Calculated properties

We ran MS2 on ZnMg2GeO4 (C2/m) (remark: doubtful: it includes the strain energy of another functional's geometry) and found that its heat of formation is -1.79 eV/atom.
We ran mBJ on Al2GeS (I-42d) (at 4 GPa) and found that its hole eff. mass (directional harmonic avg.) is 0.611 m_e and its median optical transition energy E_med is 4.524 eV.